First-principles data

With hybrid DFT (HSE06), we obtain for rhombohedral CuNO3 (#167) a wavenumber of the lowest-lying optical phonon at the Brillouin zone centre (negative if imaginary) of 70.19 cm⁻¹.

With DFT (r2SCAN), we obtain for tetragonal ordered K0.5Rb0.5MgP (#99) a wavenumber of the lowest-lying optical phonon at the Brillouin zone centre (negative if imaginary) of 86.00 cm⁻¹, a directionally averaged lattice thermal conductivity κL at room temperature of 3.215 W/mK, a lattice thermal conductivity perpendicular to the c axis at room temperature of 4.265 W/mK, a c-axis lattice thermal conductivity at room temperature of 1.115 W/mK and an average κL at room temperature (isotopically pure) of 3.265 W/mK.

With DFT-PBEsol, we obtain for alpha-NaFeO2-type SrHfN2 a wavenumber of the lowest-lying optical phonon at the Brillouin zone centre (negative if imaginary) of 94.84 cm⁻¹, a directionally averaged lattice thermal conductivity κL at room temperature of 8.887 W/mK, a lattice thermal conductivity perpendicular to the c axis at room temperature of 9.776 W/mK, a c-axis lattice thermal conductivity at room temperature of 7.111 W/mK and an average κL at room temperature (isotopically pure) of 8.949 W/mK.

With PET-OMAD-S (machine-learned potential), we obtain for tetragonal yttrium palladium silicide YPd5Si (#123) a wavenumber of the lowest-lying optical phonon at the Brillouin zone centre (negative if imaginary) of 93.49 cm⁻¹.

Calculations on tetragonal Sc2GeMoO8 (#82) with PET-MAD-S 1.6 (machine-learned potential) yield a wavenumber of the lowest-lying optical phonon at the Brillouin zone centre (negative if imaginary) of 119.6 cm⁻¹.

Calculations on orthorhombic barium aluminum gallium selenide BaAlGaSe4 (#40) with DFT (r2SCAN) yield a wavenumber of the lowest-lying optical phonon at the Brillouin zone centre (negative if imaginary) of 34.63 cm⁻¹, an ε∞ (isotropic average) of 5.005 and a mean long-wavelength refractive index of 2.237.

With DFT-PBEsol, we obtain for NaMnCl3 (R-3) a wavenumber of the lowest-lying optical phonon at the Brillouin zone centre (negative if imaginary) of 79.96 cm⁻¹.

With PET-MAD-S 1.6 (machine-learned potential), we obtain for cubic magnesium copper boride Mg2Cu6B (#225) a wavenumber of the lowest-lying optical phonon at the Brillouin zone centre (negative if imaginary) of 85.72 cm⁻¹.